Q: What does LDA (VWN) give for a Va(Bi)^0 center (site 2 of 4) in Bi4Sb2SeTe8 (P3m1) (45-atom cell)?
A: The calculated HOMO-LUMO energy gap ΔEHL is 0.000 eV.

Task: estimate the DFT-HSE06 result for the (0 0 1) surface of AgCu4 (C2/m) (4.1 Å film).
Answer: work function φ 4.1 eV

Task: estimate the DFT-r2SCAN result for a P(S) center (site 2 of 5) in TaW3S5Te3 (Pm) (1 in 10).
Answer: electronic density of states near the Fermi level (within about 0.4 eV) 0.353 states/eV per atom

Q: What does DFT-PBEsol give for the (1 1 0) surface of CaMgAgGa (F-43m) (12.2 Å film)?
A: The work function φ is 3.4 eV.

Q: What does DFT-PBEsol give for an In(Zn) center (next to 2 S and 2 Se) in Cd2Zn3S2Se3 (Imm2) (1 in 9)?
A: The ΔE_sub is 1.4 eV.

Task: estimate the r2SCAN+SOC result for the (1 1 0) surface of Mg3HfAu4 (P4/mmm) (11.4 Å film).
Answer: work function φ 4.1 eV

Q: What does DD-r2SCANH give for HgZn7S7Te (Pm)?
A: The calculated largest eigenvalue gap in the neighborhood of the Fermi level is 1.879 eV and the calculated HOMO-LUMO energy gap ΔEHL is 1.879 eV.

Q: What does DFT-HSE06 give for a Pb(In) center in ScCd3InO6 (R3m) (1 in 4)?
A: The calculated largest eigenvalue gap in the neighborhood of the Fermi level is 0.638 eV and the calculated HOMO-LUMO energy gap ΔEHL is 0.000 eV.

Q: What does DFT-HSE06 give for a (10-10) surface slab of Sc3IrGa2Al3 (about 12 Å thick (on the ordered crystal's own axes))?
A: The calculated band gap is 0.0 eV.

Q: What does MVS give for the (11-20) surface of MoRu7 (P-6m2) (6.8 Å film)?
A: The electronic density of states near the Fermi level (within about 0.2 eV) is 1.315 states/eV per atom.

Q: What does optPBE-vdW give for TiVO4 (Pca21)?
A: The maximum atom-resolved spin moment is 0.946 μB.

Q: What does r2SCAN+D3(BJ) give for a Br(S) center (site 1 of 7) in Mo2V2S7Se (P1) (1 in 14)?
A: The a-axis lattice constant is 3.188 Å, the b is 5.546 Å, the unit cell dimension c is 12.61 Å, the ⟨dNN⟩ (dopant site, 3-fold coordination) is 2.543 Å and the atomic volume change ΔΩ/Ω0 is 1.326 %.